DFT results

With rev-vdW-DF2, we obtain for the reaction cyclo[CH2CH2CHCHCH]* → CpH* + H* on Si/Ti-terminated C54-TiSi2(131) (axes a < b < c) (remark: not checked against measurements) a reaction energy (each species adsorbed separately) of 0.13 eV.
With r²SCAN+rVV10, we obtain for W cluster with 4 atoms on Cu(111) (most stable flat-lying geometry) a shortest W-W distance within the cluster of 2.37 Å, a shortest distance to a surface Cu atom of 2.54 Å, a net Bader charge on the cluster of 0.79 e, a net Hirshfeld spin moment on the cluster of 0.0 μB and an adhesion energy against the free cluster frozen in this shape (positive if bound) of 9.44 eV.
Calculations on Cl at the coincidence interface of Ir(111) with Al-terminated α-Al2O3(0001) (one solute atom per 0.77 nm², matched at 3:1 surface cells, rotated by 30°, Al2O3 strained by -1.1% and -1.1%) with r2SCAN (remark: not checked against measurements; an idealized interface, with no sites tried inside the Al2O3; the cell's two interfaces act on each other across the thin layer) yield a segregation energy from a substitutional site in bulk Ir (negative if bound) (most stable site) of -2.17 eV.
With r²SCAN + Boltzmann transport with a constant relaxation time, we obtain for BaRu3Sn6 in Cmcm, no. 63 (DFT-r2SCAN optimised structure, c0 < a0 < b0) (remark: this method missed its lab check on Hall coefficients for a constant mean free path; so anisotropic that a polycrystal's value can lie far from the mean) an ordinary weak-field Hall coefficient at 295 K (negative if electron-like) (field along a) of -15.7 ×10⁻¹⁰ m³/C, an ordinary weak-field Hall coefficient at 295 K (negative if electron-like) (field along b) of 9.38 ×10⁻¹⁰ m³/C, an ordinary weak-field Hall coefficient at 295 K (negative if electron-like) (field along c) of 28.6 ×10⁻¹⁰ m³/C and an ordinary weak-field Hall coefficient at 295 K (negative if electron-like) (averaged over directions) of 7.43 ×10⁻¹⁰ m³/C.
Calculations on gaseous MoMeCl (name: chloro(methyl)molybdenum) with r²SCAN-D4//ωB97X-D3(BJ) (remark: not checked against measurements) yield a vertical ionization energy of 8.24 eV, an adiabatic ionization energy of 8.08 eV, a vertical electron affinity of 0.62 eV, an adiabatic electron affinity of 1.42 eV and an anion vertical detachment energy of 2.41 eV.
Calculations on gaseous Zr(MeCp)2(OMe) (name: methoxobis(methylcyclopentadienyl)zirconium) with ωB97M-V//ωB97X-D3(BJ) yield a Zr 4d share of the orbital emptied by vertical ionization of 76 %, a Zr 5s share of the orbital emptied by vertical ionization of 11 %, a C 2p share of the orbital emptied by vertical ionization of 10 % and a root-mean-square radius of the orbital emptied by vertical ionization of 1.7 Å.
Calculations on the 11 O atoms (those within 4 Å of the defect) at interstitial H (charge -1; as H on metal; nearest metals Zn at 1.7 Å, In at 1.8 Å, Ga at 2.9 Å, Zn at 3.0 Å and In at 3.2 Å) in InGaZnO4 in the amorphous phase with r2SCAN (remark: not checked against measurements; a learned potential made the glass; usually not the lowest form at this charge; includes a lasting rearrangement of the glass; without the cell's charged background, about 0.2 eV higher per unit of positive charge) yield a mean initial-state O 1s binding-energy shift (relative to the same atoms without the defect) of -0.10 eV.
With ωB97M-V//ωB97X-D3(BJ), we obtain for the gas-phase dissociative electron attachment e⁻ + Zn(OH)(acac) → Zn(OH)⁻ + acac (acac: acetylacetonato) (remark: not checked against measurements) a thermochemical threshold energy at 0 K of 2.53 eV.
Calculations on a surface Hf atom (bonded to 6 O, and to N of the adsorbate; 1.4 Å below the adsorbate-free surface's top heavy atom; one of 2 alike) beside intact adsorbed N2H4 on bare monoclinic HfO2(-111) (coverage 0.76 per nm²) with r²SCAN on r²SCAN+rVV10 geometries yield a Bader charge of Hf (ground state) of 2.62 e, a Bader charge of Hf (with the core hole, counting its charge) of 2.75 e and a range of the initial-state Hf 4f7/2 shifts over the like atoms (highest less lowest) of 0.08 eV.
Calculations on a Ti-on-Hf substitution (TiHf) in ordered Hf0.5Zr0.5O2 in Pc, no. 7 (polar orthorhombic phase, Hf and Zr in alternate (001) planes, charge -1, spin 1/2, about C1 symmetry, nucleus: Hf with 7 O at 2.04 to 2.30 Å, 3.75 Å from the atom with the most spin) with DD-PBE0 on HSE06 geometries yield a net spin on the atom (in its Voronoi cell) of 0.002 electrons.
With r2SCAN, we obtain for bcc Mo Σ3 (111)[1-10] symmetric tilt grain boundary containing O solute (most favorable interstitial site, 1 solute per 0.69 nm² of boundary) (remark: this method missed its lab check) a segregation energy from an interstitial site in bulk Mo (negative if bound) of -2.67 eV.
Calculations on Mo at an interstitial site (Mo_{i}) in wurtzite GaN (total magnetization (μB): 3 for q = +3, 2 for q = +2) with HISS + one-dimensional multiphonon theory with HSE06 coupling (remark: from an extrapolated curve; other routes probably dominate; such values missed their lab check badly, and real capture can be far faster) yield a direct multiphonon capture cross-section at 300 K (electron capture at charge +3) of 3.9e-20 cm².